{"compound": "CaLu2S4", "space_group": "I41/amd", "method": "PBE", "length of lattice vector a [Å]": 8.011, "cell length c [Å]": 11.32}
{"compound": "MoSnS4", "space_group": "Cm", "method": "PBE+D3(BJ)", "density of states N(E) averaged over approximately E_F ± 0.2 eV [states/eV per atom]": 0.332}
{"compound": "Si2CGe", "space_group": "Cm", "system": "neutral vacancy on the Si sublattice (VSi) (site 1 of 6), 36-atom cell, chemical potentials of the pure elements", "method": "PBEsol", "remark": "doubtful", "energy of formation [eV]": 0.09}
{"compound": "ordered Si0.5Ge0.25Sn0.25", "space_group": "P3m1", "system": "(11-20) slab, 8.1-Å-thick slab passivated with hydrogen", "method": "PBEsol", "IP [eV]": 4.66}
{"compound": "ordered In0.5Al0.5Sb", "space_group": "P-4m2", "system": "neutral Sb-on-In antisite (SbIn), 32-atom cell, chemical potentials of the pure elements", "method": "PBEsol", "energy of formation [eV]": 1.46}
{"compound": "15R-ZnS", "system": "(11-20) slab, 5.8-Å-thick slab", "method": "PBE", "E_surf [J/m²]": 0.43}
{"compound": "β1-AlCu3", "space_group": "Fm-3m", "system": "neutral Al-on-Cu antisite (AlCu) (next to 8 Cu), 32-atom host supercell, Al-rich regime", "method": "SevenNet-l3i5 (machine-learned potential)", "energy of formation [eV]": -0.61}
{"compound": "CdZnSeTe", "space_group": "R3m", "method": "HSE06", "theoretical widest band gap in the vicinity of the Fermi level [eV]": 0.786, "theoretical occupied-unoccupied gap [eV]": 0.786}
{"compound": "FeB-type HfSi", "system": "(0 0 1) slab, 7.9-Å-thick slab", "method": "PBE", "work function Φ [eV]": 4.03}
{"compound": "GeO2", "space_group": "C2/m", "system": "(001) surface, 6.4 Å film", "method": "PBE", "E_surf [J/m²]": 0.27}
{"compound": "ordered Al0.5In1.5CO", "space_group": "P3m1", "method": "PBE", "remark": "doubtful: it includes the strain energy of another functional's geometry", "mixing energy relative to In2CO and Al2CO in the P3m1 structure [meV/atom]": 131.1}
{"compound": "Co9MoTa2", "space_group": "R3m", "method": "SevenNet-l3i5 (machine-learned potential)", "ΔE_f [eV per atom]": -0.21}
{"compound": "Sb2Te3", "space_group": "Pnma", "method": "PBE+D3(BJ)", "length of lattice vector a [Å]": 12.49, "lattice parameter b [Å]": 4.217, "cell length c [Å]": 12.02, "crystallographic density D_x [g/cm^3]": 6.572, "average distance from each atom to its closest neighbor [Å]": 2.911, "mean interlayer d-spacing [Å]": 6.244, "measured": "Sb2Te3 (tetradymite, R-3m): density = 6.44 g/cm³"}
{"compound": "Pb4SnSe5", "space_group": "R-3m", "system": "(010) surface, 8.6 Å film", "method": "PBEsol", "IP [eV]": 4.54}
{"compound": "Zn5MgO6", "space_group": "P31m", "system": "(10-10) slab, 14.8-Å-thick slab", "method": "HSE06@PBE", "IP [eV]": 7.71}
{"compound": "ordered Mg0.5Zn0.5Se", "space_group": "R3m", "system": "(11-20) slab, 4.0-Å-thick slab", "method": "HSE06@PBE", "IP [eV]": 6.74}
{"compound": "GaInO3", "space_group": "R-3", "system": "(0001) slab, 19.1-Å-thick slab", "method": "PBE", "E_surf [J/m²]": 1.01}
{"compound": "cuprite-type Ag2O", "system": "F incorporated on the O sublattice (FO), 1 of 8 replaced", "method": "r2SCAN", "remark": "doubtful", "substitution energy [eV]": -0.30}
{"compound": "ordered Cd0.5Zn0.5S0.75Te0.25", "space_group": "P3m1", "method": "PBEsol", "theoretical band-gap energy [eV]": 0.00}
{"compound": "SnZnN2", "space_group": "Pca21", "system": "(1 0 0) slab, 8.9-Å-thick slab", "method": "PBE+D3(BJ)", "IP [eV]": 5.07}
{"compound": "GaIn2As3", "space_group": "Imm2", "system": "(0 1 0) slab, 12.6-Å-thick slab", "method": "PBEsol", "average distance from each atom to its closest neighbor [Å]": 2.522, "film thickness (nucleus to nucleus) [Å]": 10.86, "minimum interatomic distance [Å]": 2.461}
{"compound": "GaP", "system": "(110) film, about 10 Å thick, with As for the outermost P", "method": "HSE06@PBE", "theoretical min. direct gap [eV]": 2.201}
{"compound": "ZrCaO3", "space_group": "P3m1", "method": "LAK", "theoretical min. direct gap [eV]": 4.309}
{"compound": "NiCoLa2", "space_group": "R3m", "method": "PBE", "length of lattice vector a [Å]": 4.036, "cell length c [Å]": 22.11, "crystallographic density D_x [g/cm^3]": 6.315, "average distance from each atom to its closest neighbor [Å]": 2.666, "minimum interatomic distance [Å]": 2.330}
{"compound": "BiIn2", "space_group": "P63/mmc", "system": "(11-20) slab, 8.1-Å-thick slab", "method": "PW91", "density of states N(E) averaged over approximately E_F ± 0.2 eV [states/eV per atom]": 0.354}
{"compound": "ordered Ta0.5Nb0.5Sb", "space_group": "Imm2", "system": "(1 0 0) slab, 9.2-Å-thick slab", "method": "PET-OMat-S (machine-learned potential)", "E_surf [J/m²]": 1.63}
{"compound": "ordered Ga0.5Al0.5N", "space_group": "P3m1", "system": "(11-20) slab, 6.3-Å-thick slab", "method": "PBE", "average distance from each atom to its closest neighbor [Å]": 1.853, "film thickness (nucleus to nucleus) [Å]": 4.869, "minimum interatomic distance [Å]": 1.803}
{"compound": "TaV2TiO8", "space_group": "Pm", "method": "r2SCAN", "cell volume per atom [Å³ per atom]": 10.6}
{"compound": "Ti2C", "space_group": "Fd-3m", "method": "PBEsol", "length of lattice vector a [Å]": 8.550, "measured": "a = 8.6 Å (ordered carbon vacancies, 33 at.% C)"}
{"compound": "ordered La2Hf1.5Zr0.5O7", "space_group": "R-3m", "method": "MACE-MPA-0 (machine-learned potential)", "Hill shear modulus [GPa]": 86.40, "Hill Young's modulus E_H [GPa]": 221.6, "highest Γ-point phonon frequency of the simulation cell [cm⁻¹]": 717.7, "mixing energy relative to La2Zr2O7 and La2Hf2O7 in the Fd-3m structure [meV/atom]": -0.649, "Hill-averaged Poisson ratio": 0.282, "aggregate compressional wave velocity V_P [km/s]": 6.221}
{"compound": "ordered Hf0.5Zr0.5GeO4", "space_group": "C2", "system": "neutral vacancy on the O sublattice (VO) (site 2 of 2), 24 atoms/cell", "method": "PW91", "theoretical widest band gap in the vicinity of the Fermi level [eV]": 2.643, "theoretical occupied-unoccupied gap [eV]": 2.643}
{"compound": "GeSiCSn", "space_group": "R3m", "system": "neutral Si vacancy, 28-atom cell, from the pure elements", "method": "PET-OMat-S (machine-learned potential)", "energy of formation [eV]": 2.40}